In2Al2P3As in P-4m2 by GFN1-xTB (tight binding) (remark: without LO-TO splitting) => highest zone-center phonon frequency 369 cm-1
CaZn2PCl3 in Pm, on the lattice of CaZn2PBr3 by PET-OMAD-S+D3(BJ) (machine-learned potential) (remark: without LO-TO splitting) => highest zone-center phonon frequency 364 cm-1
MgSrNF in R3m by PET-MAD-S 1.6 (machine-learned potential) (remark: without LO-TO splitting) => highest zone-center phonon frequency 453 cm-1
Zr2Nb2Zn in I4/mmm by PET-OMAD-S (machine-learned potential) (remark: without LO-TO splitting) => highest zone-center phonon frequency 205 cm-1
Au5Ag in P4/mmm by PBEsol (remark: without LO-TO splitting) => highest zone-center phonon frequency 161 cm-1
HfTiTaSn in P4mm by PBEsol (remark: without LO-TO splitting) => highest zone-center phonon frequency 242 cm-1
Pt4AgTiCu4 in Pmmm, at 20 GPa by EAM (force field) (remark: without LO-TO splitting) => highest zone-center phonon frequency 301 cm-1
Ba2AgAuSb2 in Pc, -0.5% uniaxial strain along [100] by r²SCAN (remark: without LO-TO splitting) => highest zone-center phonon frequency 158 cm-1
HfMnAuRh in F-43m, on the lattice of HfMnRuRh by HSE06 (remark: without LO-TO splitting) => highest zone-center phonon frequency 223 cm-1
Cs4TlI4Cl in I4, -1.6% uniaxial strain along [100] by r²SCAN (remark: without LO-TO splitting) => highest zone-center phonon frequency 110 cm-1
Mo4W5 in P-3m1, +4.5% shear strain between [1-100] and [0001] by PBEsol (remark: without LO-TO splitting) => highest zone-center phonon frequency 263 cm-1
LiCdBi in F-43m by PBEsol (remark: without LO-TO splitting) => highest zone-center phonon frequency 219 cm-1
ZrTi3Sb2P2 in P3m1 by PBEsol (remark: without LO-TO splitting) => highest zone-center phonon frequency 409 cm-1
Ce2Ru2Zn in Immm, on the lattice of La2Ru2Zn by r²SCAN (remark: without LO-TO splitting) => highest zone-center phonon frequency 218 cm-1
Sn3Ge4C in P3m1, at 6 GPa by PBEsol (remark: without LO-TO splitting) => highest zone-center phonon frequency 599 cm-1
L10 VIr in P4/mmm by PET-MAD-S 1.6 (machine-learned potential) (remark: without LO-TO splitting) => highest zone-center phonon frequency 214 cm-1